Calculated properties

We ran HSE on ordered Hf0.5Zr0.5CrMo in #44 and found that its volume is 16 A^3/atom.
We ran GGA-PBEsol on α-Ga2O3 in R-3c (-2.4% biaxial strain in the (10-10) plane) and found that its elastic strain energy is 13.22 meV atom⁻¹ and its average in-plane stress (σ_xx + σ_yy)/2 (tensile > 0) is -9.240 GPa.